Simulation summary

* reaction Mo((CH3)3CN)2Cl2* + Al(CH3)2* → Mo((CH3)3CN)2Cl* + Al(CH3)2Cl* on Mo(110): RPBE//rev-vdW-DF2 (remark: this method puts whole depositions too far uphill) reaction energy (each species adsorbed separately) 0.40 eV
* clean (0001) facet of Ru, reaction Ru(tmm)(CO)3 → Ru(tmm)(CO)2* + CO* (Ru(tmm)(CO)3 = tricarbonyl(trimethylenemethane)ruthenium) at a full inhibitor layer of trimethoxy(propyl)silane (bound by Si(nPr)(OMe)3 → SiC6H15O3* + ½ H2; 1.9 per nm²), 1.57 nm² supercell: r²SCAN+rVV10 (remark: not checked against measurements; the inhibitors move aside, over an unknown barrier) reaction energy (from the separated reactants to the adsorbed products) -2.18 eV